Simulation summary

compound & space group & method & remark & total energy with respect to the Cm configuration with 71% unlike-atom pairs [meV per atom] \\
\hline
InGaAlAs$_{3}$ & No. 31 & PBEsol & doubtful: it includes the strain energy of another functional's geometry & -1.648 \\